DFT results

GGA-PBE run on monoclinic MgCd2Zn3O6 (magnesium cadmium zinc oxide) in C2, (100) face, film thickness 10.1 Å finished: ⟨dNN⟩ = 1.986 Å, distance between the top and bottom atomic planes of the slab = 8.460 Å, shortest nearest-neighbor distance = 1.875 Å
PBE+D3(BJ) run on 3R-WS2, two-dimensional crystal, thickness of 2 layers finished: ⟨dNN⟩ = 2.409 Å, vertical height h between the lowest and highest atoms = 9.220 Å, average layer spacing d_avg = 6.069 Å
GGA-PBEsol run on rutile GeO2, (110) face, film thickness 6.3 Å finished: ⟨dNN⟩ = 1.824 Å, distance between the top and bottom atomic planes of the slab = 5.865 Å, shortest nearest-neighbor distance = 1.788 Å
rev-vdW-DF2 run on alpha-GeSe, two-dimensional crystal, thickness of 2 layers finished: ⟨dNN⟩ = 2.553 Å, vertical height h between the lowest and highest atoms = 8.121 Å, average layer spacing d_avg = 5.546 Å
GGA-PBEsol run on hexagonal La2O3, (001) face, film thickness 12.1 Å finished: ⟨dNN⟩ = 2.413 Å, distance between the top and bottom atomic planes of the slab = 10.22 Å, shortest nearest-neighbor distance = 2.336 Å
GGA-PBE run on orthorhombic ordered Hf0.5Ti0.5Si2 in F222, (110) face, film thickness 8.5 Å finished: ⟨dNN⟩ = 2.542 Å, distance between the top and bottom atomic planes of the slab = 7.720 Å, shortest nearest-neighbor distance = 2.450 Å
r²SCAN run on tetragonal SnPbSeTe in P4/nmm, (100) face, film thickness 8.8 Å finished: ⟨dNN⟩ = 2.892 Å, distance between the top and bottom atomic planes of the slab = 7.011 Å, shortest nearest-neighbor distance = 2.813 Å
GGA-PBEsol run on orthorhombic ordered NbAs0.5P0.5 in Imm2, (010) face, film thickness 3.4 Å finished: ⟨dNN⟩ = 2.430 Å, distance between the top and bottom atomic planes of the slab = 4.789 Å, shortest nearest-neighbor distance = 2.394 Å